First-principles data

Formula  Symmetry  System  Method  Remark  Result
unsupported MgO(210) film (NaCl structure, Fm-3m, 16 cation layers)  -  (2×1) surface cell of 39 Å², 2 HF adsorbed per side  r2SCAN+rVV10  not checked against measurements  effective coordination number in cation layer 7 (counted from the surface, mean of both faces) 6.0; effective coordination number in cation layer 8 (counted from the surface, mean of both faces) 6.0
baddeleyite-type hafnium dioxide  -  oxygen vacancy (V_O), charge -1, spin 1/2, on the O site with 4 Hf at a mean 2.20 Å, about C1 symmetry, nucleus: Hf with 7 O at 2.04 to 2.26 Å, 5.75 Å from the atom with the most spin  r2SCAN on HSE06 geometries  -  net spin on the atom (in its Voronoi cell) 0.015 electrons
face-centered cubic iridium  -  nitrogen interstitial migration, path: the lowest for long-range travel  r2SCAN meta-GGA  -  migration barrier 2.30 eV
the reaction MoF6* → MoF5* + F* on Mo(110) precovered with 10.7 F per nm²  -  1.12 nm² cell  harmonic transition-state theory on RPBE//rev-vdW-DF2  the layer has a lower arrangement that the search missed; the layer rearranges into a higher form than its reference, and a lower one may exist; any barrier to entering the layer is left out; DFT didn't follow the whole path; may be too fast, as any rise to the separated fragments isn't counted  log10 of the reaction probability per collision from the gas (300 °C, if the layer doesn't block it) -3.3
monoclinic ZrO2(-111), hydroxylated (4.5 bridging OH per nm²)  -  reaction Ru(tmm)(CO)3 → Ru(tmm)(CO)2* + CO (Ru(tmm)(CO)3 = tricarbonyl(trimethylenemethane)ruthenium) at a full inhibitor layer of acetic acid (bound by AcOH + OH* → C2H3O2* + H2O; 4.5 per nm²), A = 1.33 nm², P = 10 Pa  transition-state theory on HSE06-D3(BJ)//r2SCAN+rVV10  not checked against measurements; from a constrained structure, not a true saddle; the final products' energy is unknown; with estimated vibrations  log10 of the net rate per site in s⁻¹, ignoring competing reactions (150 °C) -35.8; log10 of the net rate per site in s⁻¹, ignoring competing reactions (250 °C) -29.1; log10 of the net rate per site in s⁻¹, ignoring competing reactions (350 °C) -24.5
W(NtBu)2(NMe2)2 adsorbed on bare α-quartz SiO2(0001), closed by siloxane bridges  -  coverage 0.70 per nm², intact  r2SCAN+rVV10  -  deformation energy of the surface 0.00 eV; deformation energy of the adsorbate 0.02 eV; interaction energy of the deformed adsorbate and surface -0.72 eV; nonlocal dispersion term of the adsorption energy -0.60 eV
gaseous GaMe2(CF3)  -  name: dimethyl(trifluoromethyl)gallium  PBE0-D3(BJ)//ωB97X-D3(BJ)  not checked against measurements  adiabatic ionization energy 8.80 eV; adiabatic electron affinity 0.59 eV; anion vertical detachment energy 1.55 eV
c-elemental silicon  -  zinc–hydrogen defect pair (Zn_Si–H_i), charge -1, Cs symmetry, local vibrational mode: the highest of 2, mainly a stretch of Si-H  r2SCAN meta-GGA  rough, as the stretch pulls hard on its neighbours  isotope shift of the harmonic wavenumber (D in place of the defect's H) -631.4 cm-1; harmonic H/D wavenumber ratio (D in place of the defect's H) 1.398; isotope shift of the harmonic wavenumber (³⁰Si in place of ²⁸Si at a Si 1.50 Å from the defect's H) -1.6 cm-1
ScF3(100), fivefold site  -  reaction Sc(NH3)2* + 3 F* → Sc vacancy + ScF3(NH3)2(g) at a top Sc atom (originally bonded to 5 F), in-plane supercell area: 1.62 nm2  RPBE//r2SCAN+rVV10  not checked against measurements; a state may be metastable; the vacancy's form may be peculiar to r2SCAN+rVV10  desorption energy of the etch product 3.68 eV
Ga dangling bond (backed by three As) with added H near the interface of HfO2 on GaAs(110)  -  0.9 Å into GaAs from interface 2, bottom GaAs (110) face / HfO2  r2SCAN meta-GGA  one site in one model; a lower structure may be missing; not checked against measurements  binding energy (positive if bound) relative to a free H atom (charge 0 before and after) 3.10 eV; binding energy (positive if bound) relative to a free H atom (Fermi level at the VBM of GaAs) 2.29 eV; binding energy (positive if bound) relative to a free H atom (Fermi level at mid-gap of GaAs) 2.71 eV; binding energy (positive if bound) relative to a free H atom (Fermi level at the CBM of GaAs) 3.10 eV
the aqueous cleavage of the Ga-P bond of Ga(OH)2(H2O)-PH2 (a cluster model of GaP) by HF  -  3 further explicit waters, etchant at 1 mol/L, a path on which the metal first binds the new group  PBE0-D3(BJ)/SMD//B3LYP-D4  this method missed its lab check; the change with temperature is unreliable; the metal has fewer neighbors than in many solids, so may react far more easily than its film; the metal may hold too few waters; ωB97M-V's barriers on metals are below measured ones  log10 of the Eyring rate per bond in s⁻¹ (80 °C, 1 mol/L of etchant) 3.2
NbRh3  P63/mmc  -  RPBE + Boltzmann transport  the same calculation in r2SCAN missed its lab check  electron mean free path at 295 K, as ρλ over the phonon-limited resistivity (along a) 8.10 nm; electron mean free path at 295 K, as ρλ over the phonon-limited resistivity (along c) 7.34 nm; current-weighted electron mean free path at 295 K (along a) 10.0 nm; current-weighted electron mean free path at 295 K (along c) 9.14 nm
bare Cu(111)  -  ordered monolayer of the thiol C11H24S (R-SH → RS* + ½ H2, R = undecyl), 5.21 molecules per nm², 2 per cell  optB88-vdW on rev-vdW-DF2 geometries  not checked against measurements; without the metal adatoms that real thiolates bind  reaction energy per molecule (from the uncoated surface and the gas, negative if favourable) -2.33 eV
the gas-phase dissociative ionization e⁻ + SnHEt2 → SnEt2⁺ + H + 2 e⁻  -  -  PBE0-D3(BJ)//ωB97X-D3(BJ)  not checked against measurements  thermochemical threshold energy at 0 K 9.22 eV
tungsten(VI) chloride  R-3  -  rev-vdW-DF2  has imaginary modes  shortest Cl-Cl distance 3.258 Å; shortest Cl-W distance 2.304 Å
the gas-phase dissociation SnMe2Br2 → SnMe2Br + Br  -  -  PBE0-D3(BJ)//ωB97X-D3(BJ)  not checked against measurements  bond dissociation energy at 0 K 3.46 eV
O⁻ production by DEA to gas-phase Mo(O)H with MoH as the neutral fragment  -  -  PBE0-D3(BJ)//ωB97X-D3(BJ)  not checked against measurements  thermochemical threshold energy at 0 K 4.25 eV
Si0.5Ge0.5(100)-p(2×2) (clean, asymmetric-dimer model)  -  Al atom (in C4H10Al; bonded to 2 C, and to Ge of the surface) of reacted AlEt3 (split into C4H10Al (on Ge) and C2H5 (on Si)), 0.82 nm⁻² coverage  PBEsol ΔSCF on r2SCAN+rVV10 geometries  not checked against measurements; one random arrangement of the alloy; other products may be lower  core-level Al 2p3/2 binding-energy shift (relative to Al bonded to 3 C in gaseous AlEt3) -0.99 eV
unsupported (112) nanosheet comprising 8 cationic layers of t-Hf0.5Zr0.5O2 (P42/nmc)  -  Miller indices referred to a 3.6 × 3.6 × 5.2 Å cell, alternating Hf and Zr planes, 3 H2O adsorbed per 37 Å² cell on each surface  LDA on r2SCAN+rVV10 geometries  not checked against measurements  energy of the crystal that it was cut from relative to the bulk monoclinic (P21/c) phase 84.7 meV per cation
an O vacancy near the interface of amorphous Al2O3 on amorphous In3GaZn2O8  -  1.7 Å into the amorphous In3GaZn2O8 from interface 2, total charge +1, reaction: H in the O vacancy → the vacancy + H on a nearby anion  r2SCAN meta-GGA  one path at one site in one model; not checked against measurements  forward barrier 1.52 eV; reverse barrier 1.58 eV; reaction energy (final less initial state) -0.07 eV
reaction HCl* + O* → OH* + Cl* on Al-terminated θ-CuAl2(001)  -  -  rev-vdW-DF2  this method missed its lab check; no saddle, as the path falls straight to the products; the top lies below the separated reactants or products  energy of the proposed path's top above the separately adsorbed reactants -0.10 eV
a-TiO2 (4.1 OH/nm²)  -  reaction C6H6N* + H2 → aniline + H* at a full inhibitor layer of aniline (bound by aniline + OH* → C6H6N* + H2O; 2.7 per nm²), 1.46 nm² periodic slab model  optB88-vdW//r2SCAN+rVV10  r2SCAN+rVV10 missed its lab check on layers' densities and losses; one patch of a glass that a learned potential made  activation barrier (from the adsorbed state) 1.20 eV; transition-state energy (relative to the separated reactants) 1.01 eV; reaction energy (from the separated reactants to the adsorbed products) 0.29 eV; reaction energy (from the separated reactants to the separated products) 1.61 eV; desorption energy of the gaseous product 1.32 eV
oxygen vacancy near the a-La2O3/a-HfO2 interface  -  3.5 Å from interface 2 in a-La2O3, coordinated by 4 La  HSE06 hybrid DFT  one site in one model; this method missed its lab check  isotropic La-139 hyperfine coupling of the atom with the most spin (charge state +1) 549.9 MHz
P21/c-phase Hf0.5Zr0.5O2 with 6.25% of cation sites Gd, 3.12% of cation sites Ce and 1.56% of O sites vacant to compensate charge  -  zero pressure, one Zr15Hf14Gd2CeO63 SQS  DFT-LDA  not checked against measurements  energy relative to the polar Pca21 phase -19.9 meV per formula unit